Computed values

Formula & Case & Functional & Remark & Reactive adsorption energy from the gas (negative if exothermic) [eV] \\
\hline
acetylacetone (enol) adsorbed on bare β-Si3N4(0001) & coverage 0.67 per nm², reacted: split into C5H7O2 (on N and Si) and H (on N), 1 O-H bond opened & rev-vdW-DF2//r2SCAN+rVV10 & not checked against measurements; the surface is metastable, as it has a lower form; other products may be lower & -6.82 \\
HF adsorbed on a clean amorphous Al$_2$O$_3$ surface & coverage 0.90 per nm², reacted: split into F (on Al) and H (on O), 1 F-H bond opened & rev-vdW-DF2//r2SCAN+rVV10 & not checked against measurements; one small patch, and a learned potential made the glass; other products may be lower & -2.43 \\